## ZnIr₂Y₃Mg₃ (P31m, #157), Ta-on-Y substitution, on 1 of 9 sublattice sites
DFT (LDA) results
remark: doubtful: it includes the strain energy of another functional's geometry
substitutional energy: 1.65 eV

## aluminum nitride (AlN) (R3m, #160), C-on-N substitution (site 2 of 5), on 1 of 35 sublattice sites
DFT-HSE06 results
substitutional energy: 5.06 eV

## OsHfP (P31m, #157), S-on-P substitution (next to 6 Hf and 3 Os), on 1 of 9 sublattice sites
DFT-r2SCAN results
substitutional energy: 1.25 eV

## Cu3AsS4 (P-43m), Sb substituting for S, 1 in 16
DFT-PBEsol results
substitutional energy: 1.27 eV

## V₂Zr₄C₃N₃ (P3m1, #156), Mo-on-vanadium substitution (next to 6 N), on 1 of 6 sublattice sites
DFT-PBEsol results
substitutional energy: 1.16 eV

## lutetium tantalate (LuTaO₄) (P2/c, #13), Rh-on-Lu substitution, on 1 of 4 sublattice sites
DFT-HSE06 results
substitutional energy: 8.07 eV

## Sn₂AgAs₃ (Cc, #9), C-on-As substitution (site 1 of 3), on 1 of 18 sublattice sites
DFT-PBEsol results
substitutional energy: 2.54 eV

## hcp Al (P63/mmc), Pb substituting for Al, 1 in 48
DFT-PBEsol results
remark: doubtful
substitutional energy: 1.37 eV

## stannite-type ZnCu₂GeTe₄, Sn-on-Cu substitution, on 1 of 8 sublattice sites
DFT-r2SCAN results
remark: doubtful
substitutional energy: 1.68 eV

## ZrPdAl5 (P4/mmm), Ni substituting for Al (11-fold site), 1 in 20
MACE-MPA-0 (machine-learned potential) results
substitutional energy: -0.26 eV

## Ga₄Pt₅Ba₂ (Fmmm, #69), Zn-on-Ga substitution, on 1 of 12 sublattice sites
r2SCAN+SOC results
remark: doubtful: it includes the strain energy of another functional's geometry
substitutional energy: 0.32 eV

## InPd₃ (Pmmn, #59), Mg-on-In substitution, on 1 of 8 sublattice sites
DFT-PBEsol results
substitutional energy: 0.03 eV

## La2Au4Ga3Al (C222), Pd substituting for Au (site 2 of 3), 1 in 12
PET-OMat-S (machine-learned potential) results
substitutional energy: -0.25 eV

## SnSb₂Te₄ (R3̄m, #166), W-on-Sb substitution, on 1 of 8 sublattice sites
DFT-HSE06 results
remark: doubtful: it includes the strain energy of another functional's geometry
substitutional energy: 1.40 eV

## CuSrSF (P4/nmm, #129), Br-on-F substitution, on 1 of 8 sublattice sites
SCAN+rVV10 results
remark: doubtful: it includes the strain energy of another functional's geometry
substitutional energy: 4.99 eV

## AgAl (Fmm2), Cu substituting for Ag (site 2 of 4), 1 in 12
PET-OMAD-S (machine-learned potential) results
substitutional energy: -0.01 eV

## Ge₁₁SiC₄ (Pm, #6), B-on-C substitution (site 1 of 4), on 1 of 8 sublattice sites
DFT-HSE06 results
remark: doubtful: it includes the strain energy of another functional's geometry
substitutional energy: -1.32 eV

## cubic tantalum monocarbide, Fe-on-Ta substitution, on 1 of 16 sublattice sites
DFT-r2SCAN results
remark: doubtful
substitutional energy: 3.13 eV

## BaI2O6 (C2/c), N substituting for O (site 3 of 3), 1 in 24
DFT-r2SCAN results
substitutional energy: 4.80 eV

## GaZr₃N (Cmcm, #63), H-on-N substitution, on 1 of 6 sublattice sites
r2SCAN+D3(BJ) results
substitutional energy: 4.03 eV

## Ga₇InSb₈ (Cm, #8), As-on-Sb substitution (site 8 of 8), on 1 of 24 sublattice sites
vdW-DF results
remark: doubtful: it includes the strain energy of another functional's geometry
substitutional energy: -0.19 eV

## RuBa₂LiO₆ (Fm3̄m, #225), Ca-on-Ba substitution, on 1 of 8 sublattice sites
DFT-PBEsol results
remark: doubtful
substitutional energy: 0.76 eV

## NbMo4Pt2Cu (P-4m2), Pd substituting for Cu, 1 in 4
DFT-PBEsol results
substitutional energy: -0.44 eV

## VSc₂O₅ (I4̄, #82), In-on-vanadium substitution (4-fold site), on 1 of 5 sublattice sites
DFT-r2SCAN results
substitutional energy: 3.39 eV